r2SCAN meta-GGA gives TiRh6Be5 [Cmmm, orthorhombic] a calculated electronic band gap of 0.00 eV.